Computed values

Q: What does LDA on r²SCAN+rVV10 geometries give for a free-standing (001) film of 3 cation layers cut from α-PbO2-type (Pbcn) TiO2 (indexed on a 4.5 × 5.5 × 4.9 Å cell, bare) (remark: not checked against measurements; these methods wrongly put other TiO2 phases below rutile)?
A: The energy relative to bulk rutile (P42/mnm) is 783.4 meV per cation and the energy of the parent bulk crystal relative to bulk rutile (P42/mnm) is -28.2 meV per cation.